Simulation summary

When ordered Mg$_{0.5}$Cd$_{0.5}$Sc$_2$O$_4$ [F$\bar{4}$3m] (in the MgCdIn$_4$O$_8$ lattice) is calculated with HSE06, the calculated smallest valence-to-conduction band gap at the same k-point is 4.903 eV.